Calculated properties

r²SCAN+rVV10 gives the reaction Si-CH3 + HF → Si-F + CH4 of one molecule with one Si-CH3 bond in organosilicate glass (SiCOH) with one methyl group to each Si (modelled as Si22C22O33H66) (at one 1.84 Å bond picked as typical, with the attacked Si bonded to 3 O and 1 C, and the leaving C to 3 H and 1 Si at angles of 110°, 111° and 112° to the bond, in the product) (remark: the glass is a bond-switching model) a distance from the molecule-derived F to the attacked Si site of 1.59 angstrom.